r2SCAN predicts that RbNaCu6S4 (Cmcm) has a ΔEf of -0.54 eV/atom.

PBE predicts that K2MgTe2 (Ibam) has a ΔEf of -1.05 eV/atom.

an optimally tuned hybrid with spin-orbit coupling predicts that PbFCl-type BaIF has a theoretical E_gap of 6.10 eV.

r2SCAN+rVV10 gives Hf2IBr3 (Cm) a mass density of 7.41 g/cm³, a formation energy ΔEcp relative to the most competing phases of 62 meV/atom and an E_coh per atom of 4.40 eV/atom.